First-principles data

MGGAC run on Nb2W5 in R-3m, (0001) facet, 6.4 Å thin film finished: N(E) within ~0.2 eV of EF = 0.935 states/eV per atom
r2SCAN+D3(BJ) run on PdCuZnAl in P4mm, (110) facet, 12.9 Å thin film (remark: doubtful) finished: N(E) within ~0.2 eV of EF = 0.294 states/eV per atom